Calculated properties

## Dy1 Ni2 P2 in I4/mmm, tetragonal, (001) slab, outermost layer a half layer of Dy, subsurface P
r2SCAN results
work function: 2.75 eV

## Ag1 Li2 Sn1 in F-43m, cubic, (100) slab, outermost layer a half layer of LiAg, subsurface LiSn
r2SCAN results
work function: 3.39 eV

## Ge1 Li1 Sm1 in P-62m, hexagonal, (11-21) slab, outermost layer a half layer of Li, subsurface Ge
r2SCAN results
work function: 3.14 eV

## ScTi2Ga4 in I4/mmm, (101) surface, ending in 2 Ga over Ti
r2SCAN results
work function: 4.52 eV

## Li4Ba in P63/mmc, (10-10) surface, ending in half a plane of Li over 2 Ba, 2 Ba, 4 Li and Li
r2SCAN results
work function: 2.71 eV

## Ba3CaBi2O9 in P-3m1, (10-10) surface, ending in half a plane of O over BaBiO, 2 O and BaCaO
r2SCAN results
work function: 4.00 eV

## Nb3 Si2 in P4/mbm, tetragonal, (201) slab, outermost layer Si, subsurface Nb
r2SCAN results
work function: 4.46 eV

## YGe2 in Cmmm, (110) surface, ending in Ge over Ge and Ge
r2SCAN results
work function: 4.24 eV

## Si3 Ti5 in I4/mcm, tetragonal, (001) slab, outermost layer 2 Ti, subsurface TiSi2
r2SCAN results
work function: 3.55 eV
expt.: Si3 Ti5 (P63/mcm): work function = 3.71 eV

## A15 Nb3Te, (100) slab, outermost layer Nb2Te, subsurface Nb
r2SCAN results
work function: 3.78 eV

## Cd1 Ge1 Sr1 in Pnma, orthorhombic, (101) slab, outermost layer SrGe, subsurface Sr
r2SCAN results
work function: 2.73 eV

## Au1 Hf2 in I4/mmm, tetragonal, (101) slab, outermost layer Au, subsurface Hf
r2SCAN results
work function: 4.28 eV